Calculated properties

| crystal | symmetry | system | method | remark | result |
|---|---|---|---|---|---|
| interstitial Zn in amorphous TiB2 | - | largest-void insertion with ionic relaxation, mean of the per-site values | r²SCAN | a learned potential made the glass | Zn Bader charge at the local minimum 0.27 e; VB(Zn), relaxed site 12.1 Å3; m_Zn at the local minimum 0 Bohr magnetons; d_min(Zn–X) at rest, X = any neighbouring atom 2.10 Å |
| an extra Zn atom in amorphous GeO2 | - | charge +2, mean over cells | r²SCAN | a learned potential made the glass | Bader charge of Zn at the highest-energy point of the migration path 1.38 e; total spin magnetic moment at the top of the migration barrier 0.0 Bohr magnetons; NN distance of Zn (migration transition state, TS) 1.93 Å; E_strain(TS) of the amorphous host, migration 2.72 eV |
| Zn on Ni's site in amorphous Ni50Ta50 | - | mean over sites | r²SCAN | a learned potential made the glass | QTAIM charge of Zn -0.36 e; QTAIM atomic volume of Zn 13.0 Å3; local magnetic moment of Zn 0 Bohr magnetons; first-neighbour distance of the Zn atom 2.35 Å |
| molybdenum phosphide | P-6m2, #187 | Zn in an interstitial position | r²SCAN | - | q_Bader(Zn) -0.01 e; magnetic moment on the Zn atom 0 Bohr magnetons; relaxation volume 14.9 Å3; closest Zn-P contact 2.13 Å; closest Zn-Mo contact 2.53 Å |
| ZrB2 | P6/mmm | Zn on B's site | r²SCAN | - | q_Bader(Zn) -0.60 e; magnetic moment on the Zn atom 0 Bohr magnetons; relaxation volume 10.1 Å3; closest Zn-B contact 2.00 Å |
| (0001) face of wurtzite-structure ZnO after hydroxylation, carrying 5.6 OH bridges per nm² | - | surface Zn atom (bonded to 3 O, and to Br of the adsorbate; 1.1 Å below the adsorbate-free surface's top heavy atom; one of 2 alike) beside the adsorbed product of the step O-H* + SnBr4 → O-SnBr3* + HBr, adsorbate coverage of 0.92 per nm² | r2SCAN on r2SCAN+rVV10 geometries | the slab has an unscreened polarization field; the product may have lower forms | ground-state QTAIM charge of Zn 1.28 e; Bader charge on core-ionised Zn, counting the hole's positive charge 1.84 e |
| interstitial Zn in amorphous Ir45Ta55 | - | largest-void insertion with ionic relaxation, mean of the per-site values | r²SCAN | a learned potential made the glass | Zn Bader charge at the local minimum -0.09 e; VB(Zn), relaxed site 12.5 Å3; m_Zn at the local minimum 0 Bohr magnetons; d_min(Zn–X) at rest, X = any neighbouring atom 2.49 Å |
| Zn_Pd in a-Pd80Si20 | - | sample mean, one value per site | r²SCAN | a learned potential made the glass | QTAIM charge of Zn 0.53 e; QTAIM atomic volume of Zn 11.3 Å3; local magnetic moment of Zn 0 Bohr magnetons; first-neighbour distance of the Zn atom 2.54 Å |